Calculated properties

Calculations on IrF6 on Ir(111) with 7.8 preadsorbed Si atoms per nm² (1.03 nm² surface supercell) with rev-vdW-DF2 (remark: the surface itself rearranges; an adsorbed state may be short-lived; it may split as it lands) yield a nearest-neighbour Ir_ads–Si_surf distance of 2.54 Å, a nearest-neighbour F_ads–Si_surf distance of 1.63 Å and a length of the longest Ir-F bond within the adsorbed species of 2.34 Å.
Calculations on Ir(Me-amd) adsorbed on Si-terminated IrSi(011) (axes b < a < c) (Me-amd: N,N'-dimethylacetamidinate) with rev-vdW-DF2 yield a nearest-neighbour Ir_ads–Si_surf distance of 2.30 Å, a shortest Ir-Ir bond length at the adsorbate/surface interface of 2.63 Å, a nearest-neighbour N_ads–Si_surf distance of 1.82 Å, a length of the longest C-N bond within the adsorbed species of 1.48 Å, a d_C–C of the adsorbed species of 1.51 Å and a r(Ir–N) within the adsorbate of 2.08 Å.